formula & space group & case & theory & remark & vacuum work function [eV] \\
\hline
AgFeO2 & C2/c & (001) surface, 7.4 Å film & DFT (r2SCAN) & doubtful & 4.21 \\
ordered WGe$_{0.5}$Si$_{1.5}$ (001) & P2$_{1}$/m & slab thickness = 7.9 Å & HSE03+SOC & - & 4.84 \\